DFT results

r2SCAN gives Ba6Si (No. 14) a net spin moment of 0.08 μB/atom.
r2SCAN gives B2Hf5Ti2 (No. 36) a density of 10.93 g/cm3, an energy above the convex hull of competing phases of 51 meV atom⁻¹, an atomization energy per atom of 6.30 eV atom⁻¹ and a DOS at the Fermi level of 0.51 per eV per atom.
r²SCAN+rVV10 gives Mo2SeS3 (P3m1) a net spin moment of 0.00 μB/atom.
r²SCAN+U predicts that iron dioxide (No. 46) has a density of 2.59 g/cm3 and an energy above the convex hull of competing phases of 482 meV atom⁻¹.
r²SCAN+rVV10 predicts that AsAuC (No. 2) has an atomic volume of 17.2 Å^3/atom.
r2SCAN gives CoN4VW (No. 156) a ΔHf of -0.52 eV atom⁻¹.
r2SCAN gives NaCaSb (P-62m) a ΔE (half-Heusler) of 3 meV atom⁻¹.
HSE06+D3 predicts that Sr4SnTe4Se (R3m) has an atomic volume of 33.2 Å^3/atom.
r²SCAN+rVV10 predicts that half-Heusler BiLiMg has a calculated bandgap of 1.10 eV. Experimentally, BiLiMg (F-43m) has a band gap of 0.4 eV (antifluorite type).
r2SCAN predicts that CaGe2InRu (No. 12) has an atomic volume of 20.9 Å^3/atom.
r²SCAN+U predicts that CoMnO4Zn2 (No. 156) has an atomic volume of 12.2 Å^3/atom.
r²SCAN+rVV10 gives Au2RuSe3 (No. 4) a density of 9.61 g/cm3, an energy above the convex hull of competing phases of 205 meV atom⁻¹ and an atomization energy per atom of 3.84 eV atom⁻¹.
HSE06 gives O6Tl2W (No. 60) a calculated bandgap of 2.90 eV.
r2SCAN gives Cr3NiSi4 (No. 146) a density of 5.67 g/cm3, an energy above the convex hull of competing phases of 96 meV atom⁻¹, an atomization energy per atom of 4.45 eV atom⁻¹ and a DOS at the Fermi level of 0.39 per eV per atom.
r²SCAN+rVV10 predicts that GaOPZn (No. 29) has an atomic volume of 15.5 Å^3/atom.
r²SCAN+U+rVV10 predicts that BiO6V3 (No. 33) has a calculated smallest valence-to-conduction band separation at the same k-point of 0.98 eV.
r2SCAN predicts that the (11-28) surface of La2PdAs2 (P63/mmc) has an E_surf of 0.99 J/m2.
r2SCAN gives SiW4 (No. 87) a bulk elastic modulus of 292 GPa.
r²SCAN+U gives MnF3 (C2/c) a bulk elastic modulus of 26 GPa.
r2SCAN predicts that La3MoO6 (R-3) has an atomic volume of 16.3 Å^3/atom.
r2SCAN gives AuBaPdYZr (No. 63) a ΔHf of -0.60 eV atom⁻¹.
r2SCAN predicts that Co3MoNi3 (No. 176) has an atomic volume of 11.3 Å^3/atom.
r²SCAN+rVV10 gives FSe2Y (No. 47) an atomic volume of 22.4 Å^3/atom.
r2SCAN gives Co3NiSn2 (P21/m) a net spin moment of 0.00 μB/atom.